{"formula": "IrRhNiAl3", "sg": "P4mm", "xc": "r²SCAN", "DOS near E_F (about ±0.2 eV) [states/eV per atom]": 0.387}
{"formula": "Ga4TeSe2S", "sg": "No. 156", "xc": "r2SCAN+D3(BJ)", "conduction-band effective mass [m0]": 0.18}
{"formula": "InAl2BP4", "sg": "P3m1", "case": "+1.5% uniaxial strain along [0001]", "xc": "HSE06@PBE", "theoretical VBM–CBM gap [eV]": 0.96}
{"formula": "Rb5Fe2MnO6", "sg": "No. 122", "xc": "r²SCAN", "maximum local spin moment [μ_B]": 4.170}
{"formula": "Mn5Zn5B2", "sg": "C2", "xc": "PBE", "lattice parameter along the a axis [Å]": 10.54, "unit cell dimension b [Å]": 10.79, "cell parameter along the c axis [Å]": 7.387, "β (conventional cell) [deg]": 134.3}
{"formula": "ZrAsBr", "case": "sheet", "xc": "PBE0@PBE", "remark": "doubtful", "E_vac − E_CBM [eV]": 2.76}
{"formula": "Hf6TaSi7", "sg": "C2/m", "xc": "PET-OMat-S (machine-learned potential)", "formation energy per atom [eV/atom]": -0.49}
{"formula": "KIn2CSb", "sg": "No. 99", "case": "(001) plane strained biaxially by +3%, remaining dimensions unchanged", "xc": "PBE", "remark": "doubtful", "ΔE vs. the undeformed cell [meV atom⁻¹]": 13.63}
{"formula": "HgZn2SeTe2", "sg": "No. 156", "case": "(0001) plane strained biaxially by -3.6%, remaining dimensions unchanged", "xc": "PBEsol", "ΔE vs. the undeformed cell [meV atom⁻¹]": 28.24, "⟨σ_∥⟩ (tension positive) [GPa]": -4.702}
{"formula": "Na3Au3Sb2", "sg": "No. 166", "xc": "MACE-MPA-0 (machine-learned potential)", "formation energy per atom [eV/atom]": -0.37}
{"formula": "Cu3In3Sb2", "sg": "No. 25", "xc": "MACE-MPA-0 (machine-learned potential)", "volume [A^3/atom]": 22.9}
{"formula": "In2GaAl3P6", "sg": "No. 8", "case": "+2% axial strain along [010] at fixed cross-section", "xc": "PBEsol", "theoretical smallest direct gap [eV]": 1.407}